When Pb2ZnSn2S5 (space group R-3m) is calculated with r²SCAN, the density is 6.184 g/cm³, the mean distance to the nearest neighbour is 2.838 Å, the lattice constant a is 4.046 Å, the lattice constant c is 49.86 Å and the mean distance from the Zn site to its 6 nearest neighbours is 2.673 Å.
When CaAgSb (space group F-43m) is calculated with WC (remark: doubtful: the gap is so narrow that the bands may be crossed or inverted), the theoretical band gap is 0.07 eV.
When ordered Mg0.4Zn0.6O (space group R3m) is calculated with OFR2, the volume is 11.8 Å³ per atom.
We ran MACE-MPA-0 (machine-learned potential) on Sc2GaAlN4 (space group I-4) ((001) in-plane biaxial strain of +0.8%) and found that its volume is 12.9 Å³ per atom.
When Ca2Au2AsP (space group Cm) is calculated with r²SCAN, the volume is 21.9 Å³ per atom.
When InGa5Sb6 (space group P-4m2) is calculated with r²SCAN (remark: doubtful: the gap is so narrow that the bands may be inverted), the mean electron effective mass is 0.02 electron masses.
We ran PBEsol on InGa5P3Sb3 (space group P3m1) (at 1 GPa) and found that its volume is 24.7 Å³ per atom.
When Au4CuSi (space group P4/mmm) is calculated with AM05, the formation energy is 0.04 eV per atom.